Calculated properties

At the optB88-vdW level, AlAsGeSe in P3m1, No. 156 (lattice fixed to that of AlAsSiSe) (remark: without LO-TO splitting) shows a maximum zone-center phonon frequency (no LO-TO splitting) of 410 cm-1.
According to GGA-PBEsol, InAl2NP2 in P3m1, No. 156 has a V/N of 18.6 Å³ per atom.
At the HSEsol level, TaWV2S8 in Pmm2 shows a computed band gap E_g of 0.00 eV.
At the r²SCAN level, WPdNi2 in I-4m2, No. 119 shows a lowest zone-center optical phonon frequency (negative if imaginary) of 150.3 cm-1.
According to GAM, Pt2Te2ClF3 in P1 (remark: doubtful: it includes the strain energy of another functional's geometry) has an E_f of -1.06 eV/atom.
According to LAK, AgIn in P4/nmm has an E_f of 0.03 eV/atom.
According to GGA-PBEsol, TaHfSi2P2 in P4mm has an E_f of -0.80 eV/atom.
According to GGA-PBEsol, In3Al2P4Sb in R3m, No. 160 (+1.5% (0001) biaxial strain) (remark: without LO-TO splitting) has a maximum zone-center phonon frequency (no LO-TO splitting) of 422 cm-1.
At the GW (G0W0@r2SCAN) level, Cd2HgZnS4 in R3m shows a computed band gap E_g of 1.49 eV.
According to PET-MAD-S 1.6 (machine-learned potential), fergusonite lutetium niobate in C2/c, No. 15 (remark: without LO-TO splitting) has a maximum zone-center phonon frequency (no LO-TO splitting) of 767 cm-1.
At the r²SCAN level, AlGeO3 in P-31m, No. 162 (remark: without LO-TO splitting) shows a maximum zone-center phonon frequency (no LO-TO splitting) of 821 cm-1.
At the r²SCAN level, Zr2NbSb in Ama2, No. 40 shows a V/N of 20.8 Å³ per atom.
At the PET-OMat-S+D3(BJ) (machine-learned potential) level, GaAl3BP5 in R3m (-2% biaxial strain in the (0001) plane) shows a V/N of 17.9 Å³ per atom.
According to PET-OMat-S (machine-learned potential), TiNiAl2 in Cmcm, No. 63 has a shear modulus (VRH average) of 60.03 GPa, an isotropic Young's modulus in the Voigt–Reuss–Hill (VRH) scheme of 156.1 GPa, a polycrystalline Poisson's ratio ν (Hill average) of 0.300, an isotropic aggregate V_P of 6.780 km/s, a polycrystalline transverse sound velocity of 3.625 km/s and an elastic-constant Debye temperature T_D of 493.4 K.
At the r²SCAN level, HfAuCl6 in P-1 shows a D(E) averaged from about 0.2 eV below to about 0.2 eV above E_F of 0.584 states/eV per atom.
At the GGA-PBEsol level, LiRhSSe in R3m, No. 160 shows a V/N of 17.5 Å³ per atom.
At the GGA-PBEsol level, InAl5P3N3 in P3m1, No. 156 shows an elastic tensor component C44 of 42.19 GPa, a polycrystalline Poisson's ratio ν (Hill average) of 0.309, an empirically predicted hardness H_V of 7.353 GPa, an isotropic aggregate V_P of 7.247 km/s, a polycrystalline transverse sound velocity of 3.813 km/s and an elastic-constant Debye temperature T_D of 504.9 K.
At the GGA-PBEsol level, NiAu3 in I4/mmm, No. 139 shows a (ρλ)_c of 8.798 10⁻¹⁶ Ω m² and an energy relative to the P4/mmm phase of 34.56 meV per atom.
At the r²SCAN level, Ru3PtAl4 in Pmmm, No. 47 shows a V/N of 13.4 Å³ per atom.
At the HSE level, LuAlCO in R-3m, No. 166 shows an E_f of -1.79 eV/atom.
According to GGA-PBEsol, CaInAlS4 in Cmcm has a static dielectric constant of 11.3.
At the r2SCAN+rVV10 level, CoNi3In4 in Im-3m shows a D(E) averaged from about 0.2 eV below to about 0.2 eV above E_F of 0.339 states/eV per atom, a spin polarization near the Fermi level of -7.27 % and a largest local spin magnetic moment μ_spin of 1.516 μB.
At the MACE-MPA-0 (machine-learned potential) level, Cd2Zn2SSe3 in P3m1, No. 156 shows an E_f of -0.67 eV/atom.
At the HSE12s level, Ba3SrTa2O9 in P-3m1, No. 164 (-2% (0001) biaxial strain) shows a computed minimum vertical band gap of 5.319 eV.